First-principles data

formula	theory	remark	energy relative to the free gas (dissociated and chemisorbed) [eV]
one H2S molecule on free-standing nanoporous graphene (one C6 ring removed, 6 pore-edge C atoms replaced by N)	RPBE-D3(0) on r²SCAN+rVV10 geometries	r2SCAN+rVV10 missed its lab check on the few such cases measured; one such state, which may not be the lowest	-0.23
one H2 molecule on free-standing monolayer h-BN with a divacancy	r²SCAN+rVV10	r2SCAN+rVV10 missed its lab check on the few such cases measured; bonds of the sheet break open; one such state, which may not be the lowest	-4.22